Compound & System & Functional & Spin population summed over all Ge atoms [electrons] & Spin population summed over all Si atoms [electrons] & Spin population summed over all V atoms [electrons] \\
\hline
zinc-blende SiGe & vanadium substitutional on Si, ordered alloy, charge -1, total spin 1, pseudo-Td & DD-PBE0 on HSE06 geometries & -0.13 & -0.02 & 2.15 \\